crystal; space group; method; computed band gap [eV]
HfCl2; Fmm2; vdW-DF2; 0.83
Sc4RhCu2Ga; R-3m; r²SCAN; 0.00